[DFT (LDA)] orthorhombic Ca₂Ga₂O₅ [Ima2, orthorhombic], Lu atom occupying a Ca lattice site, Lu doping level: 12.5%: computed widest gap near the Fermi level = 2.269 eV, computed gap between filled and empty levels = 0.000 eV